Simulation summary

Mn2AlO2F3 (Pc, no. 7)
functional: r2SCAN+U
calculated bandgap: 2.70 eV